With r²SCAN, we obtain for an extra H atom in amorphous Pd80Si20 (mean over cells) (remark: this method missed its lab check on diffusion barriers; a learned potential made the glass) a zero-point correction to the solution energy at the most stable site (from H2 gas) of -0.01 eV, a zero-point correction to the activation energy of permeation (from H2 gas) of 0.03 eV and a zero-point correction to the activation energy of diffusion of 0.04 eV.